Q: What does DFT (PBEsol) give for RbP3 in I4/mcm, #140?
A: The ΔEf is 0.15 eV per atom.

Q: What does BEEF-vdW give for WNi2Pt2 in C2/m?
A: The calculated bandgap is 0.00 eV.

Task: estimate the hybrid DFT (HSE06) result for B2NP in Pmn2_1, #31 (-2.25% [010] uniaxial strain, lateral dimensions fixed).
Answer: calculated lowest direct bandgap 1.730 eV

Task: estimate the DFT (LDA) result for TaZr2 in P6/mmm, #191.
Answer: bulk elastic modulus 138 GPa